DFT results

Crystal & Symmetry & Case & measured & Method & Remark & Result \\
\hline
Cu2Zr2O5 & Immm & - & - & r2SCAN & - & calculated band gap 0.88 eV \\
orthorhombic LiFeSe$_2$ & Pna2$_1$ & - & - & r2SCAN+rVV10 & - & shear modulus 12 GPa; Young's modulus 33 GPa \\
monoclinic K$_6$Ag$_6$BrF$_{23}$ & Cm & - & - & HSE06 & - & calculated band gap 2.40 eV \\
tetradymite-type Bi2Te2Se & R-3m & - & band gap 0.3 eV (n-type) & r2SCAN+rVV10 & - & calculated band gap 0.54 eV \\
monoclinic Fe$_2$Ti$_2$O$_7$ & Cm & - & - & r2SCAN+U & - & bulk modulus 85 GPa \\
V8Cr4CoNi3 & Cmmm & - & - & r2SCAN & - & largest atomic moment 2.27 μB; magnetisation 0.00 T; size of the spin polarisation at Fermi level 0.00 %; lead of parallel spins over the best other order -233 meV per magnetic atom \\
monoclinic BaMn$_2$N$_2$ & P2$_1$/m & - & - & r2SCAN & - & bulk modulus 92 GPa \\
orthorhombic TlCoO$_2$ & Cmc2$_1$ & - & - & r2SCAN & - & volume 18.2 Å³ per atom \\
orthorhombic TaVGe$_2$ & Pbam & - & - & r2SCAN & - & volume 15.2 Å³ per atom \\
rhombohedral LaAlO3 & R-3c & - & - & HSE06 & - & magnetic moment 0.00 μB per atom \\
FePtIrTe5 & P3m1 & element: Fe & - & r2SCAN & - & range of the isomer shifts of ⁵⁷Fe's sites 0.00 mm/s; quadrupole splitting of ⁵⁷Fe 0.69 mm/s \\
Cu2RuO4 & P2/m & - & - & r2SCAN & - & volume 10.9 Å³ per atom \\
crocoite (lead chromate) & - & light: 405, lifetime: 1, gap: G0W0, bands: semilocal & - & AMSET (on r2SCAN's bands) & - & mobility of electrons in the cell 5.7 cm²/(V s); mobility of holes in the cell 5.0 cm²/(V s) \\
monoclinic Bi$_2$SO$_5$ & P2/c & - & - & r2SCAN+rVV10 & - & magnetic moment 0.00 μB per atom \\
tetragonal W$_3$In & P4/nmm & - & - & r2SCAN & - & density 15.77 g/cm³; energy above competing phases 241 meV/atom; cohesive energy 6.33 eV/atom; states at Fermi level 0.53 per eV per atom \\
In2CrO3 & P-1 & - & - & r2SCAN+U & the magnetic order is undecided & largest atomic moment 2.47 μB; magnetisation 0.40 T; size of the spin polarisation at Fermi level 2 %; lead of parallel spins over the best other order 0.0 meV per magnetic atom \\